DFT results

Calculations on the (110) surface of FeZn13 (C2/m) (ending in Zn over 2 Zn) with r2SCAN meta-GGA yield a moment within spheres of topmost atoms (Fe) of 2.18 μB.
With r2SCAN meta-GGA, we obtain for a (10-10)-oriented CaZn2F6 surface (P-31m) (terminated by a half layer of CaF2 over Zn) a surface energy of 0.80 J/m².
Calculations on a Ho_Ba center in Ba4Ti3O10 (Fmm2) (8c site at fractional coordinates (0, 0.07, 0), growth optimized for forming this defect) with r2SCAN with HSE06 band edges (remark: further charges may be stable) yield a formation energy with Fermi level at valence band top (charge +1) of -2.61 eV.
Calculations on a (10-10)-oriented CdI2-type CoBr2 surface (terminated by Br over Co, from the bulk band edges) with r2SCAN+U+rVV10 yield an electron affinity of 4.70 eV.
Calculations on a (100)-oriented Ag2SnTeSe2 surface (Cmc2_1) (terminated by AgSe over SnTe) with r2SCAN+rVV10 yield a surface energy of 0.29 J/m².
With r2SCAN with HSE06 band edges, we obtain for Ni on Mg's site in BaMg(CO3)2 (R-3) a unpaired electrons (charge +2) of 0.00, a unpaired electrons (charge +1) of 1, a unpaired electrons (charge 0) of 2, a unpaired electrons (charge -1) of 1, a unpaired electrons (charge -2) of 0.00 and a unpaired electrons (charge -4) of 0.00.
Calculations on a S_Hg center in cinnabar (HgS) with HSE06 hybrid DFT (remark: further charges may be stable) yield a transition level above valence band (+2/0) of 0.53 eV and a transition level below conduction band (+2/0) of 1.77 eV.
With r2SCAN meta-GGA, we obtain for the (11-20) surface of Mn2GaCr3Se8 (R-3m) (ending in half a plane of Se over half a plane of Cr, half a plane of Se and Mn2GaCrSe4) a moment within spheres of topmost atoms (Cr) of 3.00 μB and a moment within spheres of topmost atoms (Mn) of 4.20 μB.
With r2SCAN meta-GGA, we obtain for a (10-11)-oriented L1₁-ordered PtCu surface (terminated by a half layer of Pt over Cu) an outer atoms move out from slab middle (Pt) of -0.16 Å.
With r2SCAN meta-GGA, we obtain for a (0001)-oriented Ta4GaC3 surface (P6_3/mmc) (terminated by Ta over C and, on the other side, terminated by Ga over Ta) a mean surface energy of 2.39 J/m² and a mean tensile surface stress averaged over directions of 2.8 N/m.
With HSE06 hybrid DFT, we obtain for the (0001) surface of Na3InCl6 (P-31c) (ending in Na over 3 Cl, from the bulk band edges) an electron affinity of 4.41 eV.
With r2SCAN meta-GGA, we obtain for a (100)-oriented MnFeAl12 surface (Amm2) (terminated by Al over FeAl2) a work function of 4.48 eV.